CaMg3Se4 (Pm-3m); HSE06 hybrid DFT (remark: doubtful: it includes the strain energy of another functional's geometry); energy of mixing from MgSe and CaSe in the Fm-3m structure: 58.49 meV/atom